{"formula": "C dangling bond (backed by three Si, a C adatom over a second-layer C) with added H near the interface of SiO2 on the polar faces of 4H-SiC (model 2)", "case": "0.4 Å into the amorphous SiO2 from interface 1, the Si face, (0001), of 4H-SiC against SiO2", "xc": "r²SCAN", "remark": "one site in one model; shallow levels aren't counted; a lower structure may be missing; the defect moves or rebonds away from this site", "lowest-formation-energy charge state with the Fermi level at the valence band edge of 4H-SiC [e]": 2, "q(E_F = E_C), 4H-SiC [e]": 0.00}